Calculated properties

MgSb2O4 (space group P42/mbc) by HSE06 -> calculated band gap 3.4 eV